Q: What does GW (G₀W₀@PBE) give for NaCl-type LiI (under an applied pressure of 3 GPa)?
A: The calculated smallest direct gap is 6.502 eV.
In the lab, LiI (NaCl structure, Fm-3m) at ambient pressure shows a band gap of 6.1 eV.